Simulation summary

We ran PBEsol + non-self-consistent spin-orbit coupling on rescaled r2SCAN geometries on a free-standing 0.96 nm diameter [100] nanowire of OsAl in Pm-3m (16 atoms per repeat, as Al8Os8, 300 K, current along the wire) (remark: not checked against measurements; partly reconstructed from the ideal cut) and found that its ballistic conductance Gb with EF shifted by -0.2 eV is 6.17 G₀, its ballistic conductance Gb with EF shifted by -0.1 eV is 6.56 G₀, its ballistic conductance Gb with EF shifted by +0.1 eV is 7.53 G₀ and its ballistic conductance Gb with EF shifted by +0.2 eV is 7.28 G₀.
We ran PBEsol on rescaled r2SCAN geometries on a free-standing wire, 0.56 nm across and running along [110], of osmium monosilicide in Pm3̄m (8-atom Os₄Si₄ repeat unit, axial transport at 300 K) (remark: not checked against measurements) and found that its ballistic conductance Gb with EF shifted by -0.2 eV is 2.43 G₀, its ballistic conductance Gb with EF shifted by -0.1 eV is 3.62 G₀, its ballistic conductance Gb with EF shifted by +0.1 eV is 2.52 G₀ and its ballistic conductance Gb with EF shifted by +0.2 eV is 3.28 G₀.
We ran r2SCAN on a free-standing wire, 1.07 nm across and running along [21̄1̄0], of tantalum disilicide in P6₂22 (30-atom Ta₁₀Si₂₀ repeat unit, axial transport at 300 K) (remark: not checked against measurements; partly reconstructed from the ideal cut; magnetic here, unlike the bulk, perhaps spuriously; functionals differ widely on its moments) and found that its ballistic conductance Gb with EF shifted by -0.2 eV is 3.67 G₀, its ballistic conductance Gb with EF shifted by -0.1 eV is 2.80 G₀, its ballistic conductance Gb with EF shifted by +0.1 eV is 2.23 G₀ and its ballistic conductance Gb with EF shifted by +0.2 eV is 3.03 G₀.
When a free-standing wire, 1.32 nm across and running along [111], of cobalt monosilicide in P2₁3 (98-atom Co₄₉Si₄₉ repeat unit, axial transport at 300 K) is calculated with r2SCAN (remark: not checked against measurements; magnetic here, unlike the bulk, perhaps spuriously; very sensitive to the Fermi level), the ballistic conductance Gb is 1.20 G₀, the G_ballistic/A is 0.0685 ×10¹⁵ S/m², the ballistic conductance per unit area relative to bulk is 1.02, the conductivity relative to bulk at the same constant relaxation time is 0.663 and the ratio of majority-spin to total ballistic conductance is 64 %.
We ran PBEsol on rescaled r2SCAN geometries on a free-standing wire, 1.03 nm across and running along [100], of zirconium nitride in Fm3̄m (32-atom Zr₁₆N₁₆ repeat unit, axial transport at 300 K) (remark: not checked against measurements) and found that its ballistic conductance Gb with EF shifted by -0.2 eV is 8.54 G₀, its ballistic conductance Gb with EF shifted by -0.1 eV is 9.60 G₀, its ballistic conductance Gb with EF shifted by +0.1 eV is 10.5 G₀ and its ballistic conductance Gb with EF shifted by +0.2 eV is 11.9 G₀.
When a free-standing 1.06 nm diameter [0001] nanowire of Ni2Al3 in P-3m1 (32 atoms per repeat, as Al19Ni13, 300 K, current along the wire) is calculated with RPBE on rescaled r2SCAN geometries (remark: not checked against measurements), the ballistic conductance Gb is 8.65 G₀, the G_ballistic/A is 0.730 ×10¹⁵ S/m², the ballistic conductance per unit area relative to bulk is 1.63 and the conductivity relative to bulk at the same constant relaxation time is 1.12.
When a free-standing wire, 0.63 nm across and running along [0001], of Al₃Ir in P6₃/mmc (16-atom Al₁₂Ir₄ repeat unit, axial transport at 300 K) is calculated with PBEsol + non-self-consistent spin-orbit coupling on rescaled r2SCAN geometries (remark: not checked against measurements; partly reconstructed from the ideal cut; very sensitive to the Fermi level), the ballistic conductance Gb with EF shifted by -0.2 eV is 2.22 G₀, the ballistic conductance Gb with EF shifted by -0.1 eV is 2.46 G₀, the ballistic conductance Gb with EF shifted by +0.1 eV is 1.94 G₀ and the ballistic conductance Gb with EF shifted by +0.2 eV is 1.51 G₀.
When a free-standing wire, 1.18 nm across and running along [111], of PtAl in P2₁3 (64-atom Al₃₂Pt₃₂ repeat unit, axial transport at 300 K) is calculated with r2SCAN (remark: not checked against measurements), the ballistic conductance Gb with EF shifted by -0.1 eV is 3.35 G₀.